First-principles data

LDA on r²SCAN+rVV10 geometries run on a free-standing (010) film of 6 cation layers cut from monoclinic (P21/c) ZrO2, with 1 H2O taken up on each face per 27 Å² cell (remark: the same calculation in r2SCAN+rVV10 missed its lab check) finished: surface formation energy (mean of both faces, relative to the crystal and free H2O at 0 K) = 0.56 J/m^2, binding energy per adsorbed H2O relative to the pristine film (negative for favorable binding) = -1.714 eV
r²SCAN on r²SCAN+rVV10 geometries run on freestanding (001)-oriented film of θ-phase Al2O3 (C2/m, 6 cation layers thick), indexed on a 11.8 × 2.9 × 5.6 Å cell, 2×1 cell, with 2 × (O replaced by NH) on each face per 34 Å² cell (remark: not checked against measurements) finished: surface formation energy (mean of both faces, relative to the crystal and free NH3 and H2O at 0 K) = 2.75 J/m^2, energy relative to the bulk α (corundum, R-3c) phase and free NH3 and H2O at 0 K = 543.4 meV per cation, energy of the crystal that it was cut from relative to the bulk α (corundum, R-3c) phase = 54.6 meV per cation, reaction energy ΔE per replacement of O with NH on the pristine film, consuming NH3 and releasing H2O (negative if favourable) = 0.261 eV
LDA on r²SCAN+rVV10 geometries run on a free-standing (110) film of 4 cation layers cut from polar orthorhombic (Pca21) HfO2, polar axis c, bare (remark: not checked against measurements) finished: surface formation energy (mean of both faces) = 1.79 J/m^2, ΔE_tot w.r.t. the bulk P21/c phase = 1070.1 meV per cation, parent-crystal ΔE vs. bulk monoclinic (P21/c) = 48.6 meV per cation, absolute value of the vacuum-level discontinuity across the film = 0.00 eV
LDA on r²SCAN+rVV10 geometries run on β-Ga2O3 film (C2/m phase, (001) orientation, free-standing, 6 cation layers), planes indexed in a 12.2 Å × 3.0 Å × 5.8 Å cell, no surface passivation, after in-plane cell relaxation, using pre-relaxation areas (remark: not checked against measurements) finished: surface formation energy (mean of both faces) = 1.66 J/m^2, energy relative to the bulk β (C2/m) phase = 321.8 meV per cation, absolute value of the vacuum-level discontinuity across the film = 0.00 eV